First-principles data

Calculations on triclinic C9H6FNO3Se (P-1, triclinic) (constrained to the C9H6FNO3S lattice) with HSE12s yield a calculated Eg (direct) of 3.898 eV.